First-principles data

compound  space group  method  remark  top zone-centre optical mode [cm-1]
HfCu$_{3}$S$_{4}$  I$\bar{4}$2m  PET-MAD-S 1.6 (machine-learned potential)  without LO-TO splitting  371